## (11-20) YPd2Sb surface (space group P63/mmc, No. 194), 11.3 Å thick film
vdW-DF2 results
average DOS within approximately ±0.2 eV of the Fermi level: 0.612 states/eV per atom